r²SCAN+rVV10 predicts that the reaction [C11H19O2]* + Ru(tmm)(CO)3 → [C11H19O2]Ru(tmm)(CO)2* + CO (Ru(tmm)(CO)3 = tricarbonyl(trimethylenemethane)ruthenium) at a full inhibitor layer of 2,2,6,6-tetramethyl-3,5-heptanedione (enol) (bound by Hthd → C11H19O2* + ½ H2; 1.9 per nm²) on bare Ru(0001) (1.57 nm² cell) (remark: an unconfirmed saddle) has a TS bond length of the reacting Ru–O pair of 2.77 Å and a TS bond length of the reacting Ru–C pair of 2.77 Å.
r²SCAN+rVV10 predicts that the reaction Ru(tmm)(CO)3 → Ru(tmm)(CO)2* + CO (Ru(tmm)(CO)3 = tricarbonyl(trimethylenemethane)ruthenium) at a full inhibitor layer of HCOOH (bound by HCOOH + OH* → CHO2* + H2O; 1.4 per nm²), less one molecule per cell, on methyl-terminated amorphous SiO2 with residual OH (2.8 Si-CH3 and 1.4 OH per nm²), a model of SiOCH (1.45 nm² cell) (remark: an unconfirmed saddle; one patch of a glass that a learned potential made; the slab may have a lower form) has a TS bond length of the reacting Ru–O pair of 2.70 Å and a TS bond length of the reacting Ru–C pair of 2.79 Å.
r²SCAN+rVV10 gives the reaction [C5H7O2]* + RuCpEt(CO)2 → [C5H7O2]Ru(C5H5)Et(CO)* + CO (RuCpEt(CO)2 = dicarbonyl(cyclopentadienyl)(ethyl)ruthenium) at a full inhibitor layer of acetylacetone (enol) (bound by Hacac + NH2* → C5H7O2* + NH3; 3.4 per nm²), less one molecule per cell, on amorphous Si3N4 with 4.3 NH2 and 4.3 NH per 100 Å² of surface (1.16 nm² cell) (remark: an unconfirmed saddle; one patch of a glass that a learned potential made; the slab has a lower form) a TS bond length of the reacting Ru–O pair of 2.71 Å and a TS bond length of the reacting Ru–C pair of 2.51 Å.